Simulation summary

- AsGeV6 [Pm-3]: r²SCAN density of states within about 0.2 eV of the Fermi level 1.048 states/eV per atom
- TaNbWMo [I4/mmm]: optPBE-vdW density of states within about 0.2 eV of the Fermi level 0.649 states/eV per atom